Computed values

formula & system & functional & remark & result \\
\hline
Pca2_1 HfO$_{2}$:(Y,Gd) with 3.12% Y and 3.12% Gd on the cation sublattice and 1.56% charge-compensating V_O on the O sublattice & σ = 0, Hf$_{30}$YGdO$_{63}$ SQS (one configuration), lowest path found for P reversal of 32 f.u., no constraint on the path & r2SCAN+rVV10 & 4f levels left out & cell volume per cation at the saddle point 33.20 Å3; theoretical E$_{g}$ (at the transition state) 3.94 eV \\
polar orthorhombic (Pca21) ZrO$_{2}$ with Ge on 6.25% of the cation sites & (001)-oriented film at +1% epitaxial strain, biaxial, one Zr$_{30}$Ge$_{2}$O$_{64}$ special quasirandom structure, uniform switching in which polar layers become spacers and vice versa & r2SCAN+rVV10 & - & cell volume per cation at the saddle point 34.39 Å3; theoretical E$_{g}$ (at the transition state) 4.58 eV \\
polar orthorhombic (Pca21) HfO2 with Ba on 3.12% of the cation sites and compensating vacancies on 1.56% of the O sites & (001) film at +2% biaxial strain, one quasi-random Hf31BaO63 cell & r2SCAN+rVV10 & - & unit-cell volume per cation site 34.39 Å3; d$_{polar}$, anion average, referenced to fluorite sites 0.264 Å; average in-plane stress (positive = tensile, negative = compressive) 8.0 GPa \\
Lu-doped wurtzite Al$_{0.75}$Sc$_{0.25}$N with Lu on 12.5% of cation sites & no applied stress, one quasirandom Al$_{30}$Sc$_{12}$Lu$_{6}$N$_{48}$ supercell, single-domain homogeneous reversal by way of the h-BN-type structure & r2SCAN+rVV10 & - & cell volume per cation at the saddle point 22.75 Å3; lattice parameter ratio c/a of the transition-state structure 1.276; theoretical E$_{g}$ (at the transition state) 1.97 eV \\